Computed values

Sc5Ni4Pd in P4/mmm by r²SCAN → wavelength (dip in reflectance) 550 nm, reflectance (dip in reflectance) 32 %
Sr2Pt6SiSb in C2/m by r²SCAN → shear modulus 37.9 GPa, Young's modulus 102 GPa, Poisson ratio 0.34, density 11.5 g/cm³, hydrostatic bulk modulus 103 GPa, universal anisotropy index 0.65
C6H26N4O10S2 in P-1 by r²SCAN+rVV10 → electrons per atom (filled shells, N 2p) 3.8, band centre from the valence band top (filled shells, N 2p) -6.63 eV, electrons per atom (filled shells, S 3p) 1.2, band centre from the valence band top (filled shells, S 3p) -5.54 eV
Zr6AgIn5 in Cmmm by r²SCAN → interband ε2 (3 eV) 16, interband ε2 (5 eV) 11
Zr4Ru5Sn in P4/mmm by r²SCAN → electrons per atom (filled shells, Zr 4d) 2.9, band centre from the Fermi level (filled shells, Zr 4d) -3.00 eV, electrons per atom (filled shells, Ru 4d) 7.4, band centre from the Fermi level (filled shells, Ru 4d) -2.77 eV, electrons per atom (filled shells, Sn 5s) 1.2, band centre from the Fermi level (filled shells, Sn 5s) -9.01 eV
Eu4PdPt3 in Pmm2 by r²SCAN → magnetic moment 3.45 μB/atom
AlPaVO6 in P312 by r²SCAN shifted to the HSE06 gap → refractive index at long wavelengths 2.15, electronic permittivity 4.60, refractive index at 589 nm 2.22, birefringence at long wavelengths 0.042, birefringence at 589 nm 0.046, Abbe number 16
Sr3Ag3Au in C2/m by r²SCAN → states at the Fermi level per eV per atom of its element (Sr 4d) 0.67, states at the Fermi level per eV per atom of its element (Ag 4d) 0.030, states at the Fermi level per eV per atom of its element (Au 5d) 0.048